With transition-state theory on r²SCAN+rVV10 (no better than guessing on published processes), we obtain for the initial uptake of bis(2,4-dimethylpentadienyl)ruthenium after the inhibitor acetic acid (100 Pa; a layer with a one-molecule gap in each cell wherever it stays, which leaves SiOCH with none) on bare Ru(0001) versus methylated amorphous SiO2 (a model of SiOCH), with 2.8 Si-CH3 and 1.4 OH per nm² (precursor at 10 Pa) (remark: this method missed its lab check on sticking probabilities; first steps on ideal surfaces, not a film's selectivity; one patch of a glass that a learned potential made; the slab may have a lower form; this approach missed its lab check on selectivity; uptake on Ru(0001) is rough; uptake on SiOCH may be too low) a log10[uptake rate on Ru(0001) / uptake rate on SiOCH] at 150 °C of -10.8, a log10[uptake rate on Ru(0001) / uptake rate on SiOCH] at 250 °C of -9.2 and a log10[uptake rate on Ru(0001) / uptake rate on SiOCH] at 350 °C of -8.1.